First-principles data

We ran Boltzmann equation in the hybrid HSE06, with O's mass set to 127.6 on TmCuO2 [R-3m] (temperature: 300, grain: 20, mass of: O, mass: 127.6) and found that its mean lattice thermal conductivity in grains of 20 nm at 300 K by the Boltzmann equation in HSE06, with one element's mass changed is 4.40 W/(m K).
When pyrochlore Y2Ge2O7 [Fd-3m] (temperature: 300, grain: 20, mass of: Y, mass: 276.0) is calculated with Boltzmann equation in the hybrid HSE06, with Y's mass set to 276, the mean lattice thermal conductivity in grains of 20 nm at 300 K by the Boltzmann equation in HSE06, with one element's mass changed is 2.57 W/(m K).